intermediate of the gas-phase ligand exchange Ta((CH3)3CN)(N(CH3)2)3 + BH3 → TaH((CH3)3CN)(N(CH3)2)2 + BH2N(CH3)2, singlet, with both the old and the new bonds
functional: ωB97X-D3(BJ)
B–N distance (bond formed in the reaction): 1.56 Å
MBO of the B–N bond that forms in the reaction: 0.84